Calculated properties

1. RuFe₂Pd [P4/mmm], at 8 gigapascals: DFT-r2SCAN (remark: doubtful) total magnetic moment per atom 0.00 μ_B/atom
2. CoV₂RuO₆ [R3], (0001) biaxial strain, ε∥ = +2%, ε⊥ = 0: DFT (LDA) total magnetic moment per atom 0.30 μ_B/atom
3. Li₂NiF₄ [Imma]: PBE+U total magnetic moment per atom 0.29 μ_B/atom
4. MnRhNiSn [F4̄3m]: DFT-r2SCAN total magnetic moment per atom 1.22 μ_B/atom; vs expt.: MnRhNiSn (L2_1 Heusler, Fm-3m): saturation moment per atom 1.01 μB
5. Mn2FeNi3 [Pmmm], +6.75% shear strain between [010] and [100]: RPBE total magnetic moment per atom 1.95 μ_B/atom
6. WCo [P6̄m2]: SCAN total magnetic moment per atom 0.46 μ_B/atom
7. YCr5Fe7 [Imm2], -2% biaxial strain in the (001) plane: DFT-PBEsol total magnetic moment per atom 0.47 μ_B/atom
8. Sr₃CrMn₂O₉ [R3m]: DFT-r2SCAN total magnetic moment per atom 0.13 μ_B/atom
9. Co₃NiB₂ [Fmm2]: DFT-PBE total magnetic moment per atom 0.45 μ_B/atom
10. 4H-SrMnO₃ [P6₃/mmc], ε = +2.4% along [11̄00], all other strain components zero: DFT-PBEsol (remark: not the ground state) total magnetic moment per atom 0.60 μ_B/atom
11. Mn3Ni2Si [Fd-3m]: DFT-PBEsol total magnetic moment per atom 1.79 μ_B/atom
12. MnAl [Pm3̄m], cell parameters taken from MnZn: DFT-PBE total magnetic moment per atom 0.00 μ_B/atom
13. LiPbTiH₆ [F4̄3m], -2% biaxial strain parallel to (001): DFT-PBE total magnetic moment per atom 0.06 μ_B/atom
14. Pb2HfRuO6 [I4mm]: DFT-PBEsol total magnetic moment per atom 0.20 μ_B/atom
15. TaMo₃S₅Se₃ [P3m1]: r²SCAN+D3(BJ) (remark: doubtful) total magnetic moment per atom 0.06 μ_B/atom
16. AlBiFe₂O₆ [C2/m]: DFT-PBEsol (remark: not the ground state) total magnetic moment per atom 0.43 μ_B/atom
17. bcc Co: DFT-PBEsol total magnetic moment per atom 1.76 μ_B/atom; vs expt.: saturation moment per atom 1.41 μB (bcc)
18. VO₂(B): SCAN total magnetic moment per atom 0.33 μ_B/atom
19. alabandite (MnS), at 3 gigapascals: DFT (LDA) (remark: not the ground state) total magnetic moment per atom 2.04 μ_B/atom
20. Cr2PCl [R3m], on the lattice of Mg2PCl: DFT (LDA) (remark: doubtful: it relaxed to a cell whose proportions differ from the given one's by over 8%) total magnetic moment per atom 2.00 μ_B/atom
21. Fe₂PCl, two-dimensional crystal, εxx = +1%, other strain components zero, x ∥ shortest lattice vector: DFT-PBEsol total magnetic moment per atom 1.08 μ_B/atom
22. La2FeGaO6 [R-3], on the lattice of La2FeAlO6: r²SCANh total magnetic moment per atom 0.50 μ_B/atom
23. Mn₂AgZn [P4/mmm]: DFT-PBE (remark: not the ground state) total magnetic moment per atom 1.75 μ_B/atom
24. CoPd3Fe2 [Amm2]: RPBE total magnetic moment per atom 1.43 μ_B/atom